Calculated properties

HSE06 hybrid DFT predicts that substitutional fluorine on the carbon site ($\mathrm{F_{C}}$) in 3C-SiC (3C polytype, charge +2, spin 1/2, about C3v symmetry, nucleus: Si with 3 C at 1.81 to 1.82 Å, with the most spin, mean of 3 alike) (remark: probably depends on the cell's size; the isotropic part lacks core polarization) has a principal ²⁹Si hyperfine value (smallest in size) of -12.2 MHz, a principal ²⁹Si hyperfine value (middle in size) of -12.3 MHz and a principal ²⁹Si hyperfine value (largest in size) of -53.8 MHz.
RPBE gives Cl at the coincidence interface of Ir(111) with O-terminated α-quartz SiO2(0001) (one solute atom per 0.83 nm², matched at 13:4 surface cells, rotated by 13.9°, SiO2 strained by -0.4% and -0.4%) (remark: the same calculation in r2SCAN missed its lab check; an idealized interface, with no sites tried inside the SiO2; the partner has distorted; the fracture surfaces are metastable; the bare oxygen-rich face may have a lower form) a Rice-Wang change in the work of separation per solute atom (negative if embrittling) (solute on the Ir fracture surface) of -1.97 eV.
transition-state theory on RPBE//r²SCAN+rVV10 gives the reaction In(CH3)3(g) + H* → In(CH3)2* + CH4(g) (exchange with a surface group; the molecule's C atom bonds to the surface group's H atom, and the rest of the molecule stays on the surface) at a surface N adatom on H-covered AlN(0001)-2×2 with N adatoms (1.00 nm² cell) (remark: not checked against measurements; a higher saddle may lie on the way) a log10 of the rate of crossing the barrier in s⁻¹ (from the gas at 1 Torr, per free site, 1100 °C) of -4.7, a log10 of the rate of crossing the barrier in s⁻¹ (from the gas at 1 Torr, per free site, 1350 °C) of -3.8 and a log10 of the rate of crossing the barrier in s⁻¹ (from the gas at 1 Torr, per free site, 1600 °C) of -3.1.
rev-vdW-DF2 predicts that the reaction CN* → C* + N* on Mo(111) (remark: not checked against measurements) has a reaction energy (each species adsorbed separately) of -0.18 eV.
scalar-relativistic r²SCAN predicts that an isolated Cl⁰–Au⁰ atom pair (lowest electronic state found, spin-unrestricted) has a net number of unpaired spins (0.7 Å apart) of 0.00, a net number of unpaired spins (0.8 Å apart) of 0.00, a net number of unpaired spins (0.9 Å apart) of 0.00, a net number of unpaired spins (1 Å apart) of 0.00, a net number of unpaired spins (1.1 Å apart) of 0.00 and a net number of unpaired spins (1.2 Å apart) of 0.00.
HSE06 ΔSCF on r²SCAN+rVV10 geometries predicts that a surface O atom (bonded to Si, and to In of the adsorbate; 1.6 Å below the adsorbate-free surface's top heavy atom) beside the adsorbed product of the step O-H* + (O)2InMe* → (O)3In* + CH4 (earlier: InMe3 binds at O-H and loses Me as CH4, then the grafted group loses Me as CH4 to another O-H) on am-SiO$_{2}$ with a surface OH concentration of 4.1 per nm² (coverage 0.69 per nm²) (remark: its lab check passed, but had no case like this; one small patch, and a learned potential made the glass; the surface is metastable, as it has a lower form; the product may have lower forms) has a core-level O 1s binding energy (from the vacuum level of the adsorbate-free surface, calibrated to one measured line) of 536.70 eV and a core-level O 1s binding-energy shift (relative to the substrate's own line) of -1.47 eV.
rev-vdW-DF2 predicts that a ferromagnetic Ni(100) slab with one Ge-for-Ni substitution 5.2 Å below the surface has a height of Ge above the clean surface's top atoms of -5.18 Å, a displacement of Ge from the lattice site of 0.02 Å, a distance from Ge to the nearest Ni of 2.48 Å, a Bader charge of Ge of 0.26 e, a change in the slab's magnetic moment of -2.5 μB and a largest displacement of a host atom of 0.04 Å.
r²SCAN on r²SCAN+rVV10 geometries gives a freestanding ZrO$_{2}$ membrane with (100) faces and 6 cation layers, derived from the antipolar orthorhombic Pbca polymorph (indexed on a 10.1 × 5.3 × 5.1 Å cell, with 3 H2O taken up on each face per 27 Å² cell) (remark: not checked against measurements) an energy relative to the bulk monoclinic (P21/c) phase and free H2O at 0 K of -95.5 meV per cation and an energy of the crystal that it was cut from relative to the bulk monoclinic (P21/c) phase of 39.8 meV per cation.
r²SCAN + Boltzmann transport predicts that Al-terminated θ-CuAl2(001) under a thin melt-quenched TiN layer (layer of 44 atoms per nm², mean of 2 samples, 144 Å² surface cell) (remark: this method missed its lab check on pure metals; a learned potential made the layer; so thin a layer can crystallize, which makes the result depend on the cell) has a diffuseness 1 - p of electron scattering (share of drift momentum lost, 0 if specular) of 0.656 and an added resistivity times thickness per surface of a thick film of 13.04 μΩ cm nm.
transition-state theory on ωB97M-V//r²SCAN+rVV10 gives the reaction Mo(cht)(CO)3 → Mo(cht)(CO)2* + CO (Mo(cht)(CO)3 = tricarbonyl(cycloheptatriene)molybdenum) at a full inhibitor layer of butanal (bound by butanal → C4H8O*; 0.9 per nm²) on amorphous Si$_{3}$N$_{4}$ with 4.3×10¹⁴ cm⁻² NH$_{2}$ and 4.3×10¹⁴ cm⁻² NH (1.16 nm² cell, gas at 10 Pa) (remark: not checked against measurements; its edge-sharing tetrahedra may be unusually reactive; one patch of a glass that a learned potential made; the slab has a lower form; with estimated vibrations) a Arrhenius activation energy of desorption of the gaseous product (250 °C) of 0.16 eV and a log10 of the rate constant of desorption of the gaseous product in s⁻¹ (250 °C) of 12.1.
RPBE//r²SCAN+rVV10 predicts that fluorine-terminated wurtzite ZnO(0001) with 5.6 F/nm² in bridging sites, after HF adsorption at 1.8 molecules/nm² (1.08 nm² cell) (remark: a rebuilt layer, which a real surface needn't reach; the polar slab has an unscreened field) has a shift of the vacuum level from the unmodified surface (against the potential deep in the slab) of -0.46 eV.
r2SCAN meta-GGA predicts that one hydrogen atom introduced into the amorphous Ni$_{50}$Zr$_{50}$ structure (in one cell, at the most stable site, with nearby atoms Zr 2.03, Zr 2.05, Zr 2.11, Zr 2.12 Å away) (remark: a learned potential made the glass) has a Bader charge of H of -0.75 e, a rough partial volume of H of 1.3 Å³ and a largest displacement of a host atom (one of Ni) of 0.67 Å.
DFT (PBEsol) gives the band of the O-H stretch of OH bonded to Ge (4 modes per cell) on Ge(100)-(2×1), with one OH and one H on each dimer, and every OH on the same side of the row (1.3 nm² cell) (remark: not checked against measurements; rough, from few k-points) an infrared intensity (per cell, summed over both in-plane directions) of 190 km/mol.
binary-encounter-Bethe (BEB) theory on Hartree-Fock orbitals with an ωB97M-V threshold gives gaseous AlH3(AsH3) (name: (arsine)trihydridoaluminium) (remark: not checked against measurements) a total electron-impact ionization cross section at 12 eV of 0.720 Å², a total electron-impact ionization cross section at 15 eV of 2.21 Å², a total electron-impact ionization cross section at 20 eV of 4.96 Å², a total electron-impact ionization cross section at 30 eV of 8.07 Å², a total electron-impact ionization cross section at 50 eV of 9.76 Å² and a total electron-impact ionization cross section at 70 eV of 9.64 Å².
r²SCAN+rVV10 predicts that an isolated Fe atom on suspended single-layer h-BN containing a hexavacancy whose 6 edge atoms are each passivated by one H (where it lands) has a Bader charge of Fe of 0.24 e, a Hirshfeld moment of Fe of 3.80 μB, a net spin moment of 4 μB and a shortest Fe-B distance of 2.13 Å.
r²SCAN+rVV10 predicts that H-covered Pd(111) at a coverage of 3.8 H atoms/nm², starting from the clean surface (0.79 nm² cell) (remark: its electronic state is in doubt; r2SCAN+rVV10's magnetism here may be an artefact) has a mean Bader charge (added H bonded to 3 Pd, in an fcc hollow) of -0.11 e and a mean H-Pd bond length (added H bonded to 3 Pd, in an fcc hollow) of 1.795 Å.